DFT results

| crystal | symmetry | theory | remark | result |
|---|---|---|---|---|
| PtSr6Ba2 | Fm-3m | r2SCAN | metallic, and in good metals electrons carry most of the heat | K/G 1.82; longitudinal speed of sound 2.44 km s⁻¹; transverse acoustic velocity 1.38 km s⁻¹; mean sound speed 1.53 km s⁻¹; Debye temperature 122 K; theoretical minimum κ_L 0.21 W/mK |
| AlPd4Sc2Y | R-3m | r2SCAN | - | occupation n_4d per Y atom 2.0; band center ε_4d − E_F of occupied Y states -2.22 eV; occupation n_3d per Sc atom 1.7; band center ε_3d − E_F of occupied Sc states -2.41 eV; occupation n_4d per Pd atom 9.3; band center ε_4d − E_F of occupied Pd states -3.59 eV |
| Ag2Sn3Br8 | C2/m | r²SCAN+rVV10 | - | occupied Br 4p band centre relative to the VBM -2.60 eV |
| NaLi2ScBr6 | C2 | r²SCAN+rVV10 | - | mean net atomic charge of Na from Bader analysis 0.88 e; mean net atomic charge of Li from Bader analysis 0.91 e; mean net atomic charge of Sc from Bader analysis 1.93 e; mean net atomic charge of Br from Bader analysis -0.77 e |
| PdNiZr | C2/m | r2SCAN | - | mean Bader atomic volume of zirconium 13.1 Å³; mean Bader atomic volume of nickel 14.8 Å³; mean Bader atomic volume of palladium 19.3 Å³ |
| YCu2F8 | I422 | r2SCAN | - | logarithmic derivative of the magnetic moment with respect to volume 0.01; bulk modulus of elasticity 44.5 GPa |
| Mn2FeRh | I-4m2 | r2SCAN | - | magnetic moment 0.8 μ_B/atom |
| Ru2Ca2Si2B | C2/m | r2SCAN | - | reflection dip wavelength λ_dip 540 nm; reflectance at the local minimum of the reflection spectrum 40 % |
| VInTe2O8 | P21/c | r²SCAN+rVV10 shifted to the HSE06 gap | - | refractive index extrapolated to infinite wavelength 2.11; high-frequency dielectric constant ε_∞ 4.46; real refractive index (589 nm) 2.18; double refraction at long wavelengths 0.126; birefringence (λ = 589 nm) 0.144; Abbe's number 23 |
| CaLiPO4 | P31c | r2SCAN | - | m_h* (ab plane) 2.9 m_e |
| C18H20N2O14S2 | P-1 | HSE06 | - | computed smallest direct gap 2.34 eV; computed fundamental gap including spin–orbit effects 2.34 eV |
| Cu2PbKBr6 | P1 | r²SCAN+rVV10 | - | DOS at the Fermi level (SOC included) 0.13 per eV per atom |
| Pt2PdB | Pnma | r2SCAN | - | cell volume per atom 13 Å3/atom |
| ScY3C2S2 | P3m1 | r2SCAN | - | electric field gradient V_zz at Sc 0.30 ×10²¹ V/m²; EFG asymmetry (Sc) 0.00; absolute value of the nuclear quadrupole coupling constant of scandium 1.59 MHz; highest pure quadrupole resonance frequency of scandium 0.340 MHz |
| Sn2Ni2La | P21/m | r2SCAN | - | mean Bader atomic volume of lanthanum 22.3 Å³; mean Bader atomic volume of nickel 16.6 Å³; mean Bader atomic volume of tin 23.0 Å³ |
| PuKRbCl6 | Cc | r²SCAN+U | - | magnetic moment 0.4 μ_B/atom |
| ordered Sn0.5Ge0.5F3 | C2/c | r²SCAN shifted to the HSE06 gap | - | index of refraction along b at a wavelength of 589 nm 1.64; refractive index (589 nm, 30° from c) 1.65; refractive index at 589 nm for light polarized at 17° to a 1.66 |
| MnCoAgCl6 | P-31c | r²SCAN+U | - | absolute value of the nuclear quadrupole coupling constant of chlorine 25.4 MHz; highest pure quadrupole resonance frequency of chlorine 13.6 MHz |
| AlInSr3Si2 | Imm2 | r2SCAN | - | DOS at the Fermi level 0.27 per eV per atom |
| C6H8Ag2N4O6S | P-1 | r²SCAN+rVV10 | - | K/G 2.94; longitudinal speed of sound 3.88 km s⁻¹; transverse acoustic velocity 1.88 km s⁻¹; mean sound speed 2.11 km s⁻¹; Debye temperature 290 K; theoretical minimum κ_L 0.90 W/mK |
| CaSrSbF2 | I4mm | r2SCAN | - | mean net atomic charge of Sr from Bader analysis 1.56 e; mean net atomic charge of Ca from Bader analysis 1.58 e; mean net atomic charge of Sb from Bader analysis -1.41 e; mean net atomic charge of F from Bader analysis -0.87 e |
| Nb3Li2NaN6 | C2/m | r2SCAN | - | heat of formation -1.0 eV atom⁻¹ |
| Hg2CdO6S | P-1 | r2SCAN | - | K/G 3.67; longitudinal speed of sound 3.47 km s⁻¹; transverse acoustic velocity 1.55 km s⁻¹; mean sound speed 1.75 km s⁻¹; Debye temperature 213 K; theoretical minimum κ_L 0.61 W/mK |
| RuCaNaCl6 | P-31c | r²SCAN+rVV10 shifted to the HSE06 gap | - | refractive index extrapolated to infinite wavelength 1.86; high-frequency dielectric constant ε_∞ 3.45; real refractive index (589 nm) 1.97; double refraction at long wavelengths 0.009; birefringence (λ = 589 nm) 0.035; lowest photon energy with direct absorption coefficient α_dir ≥ 1 μm⁻¹ 2.21 eV |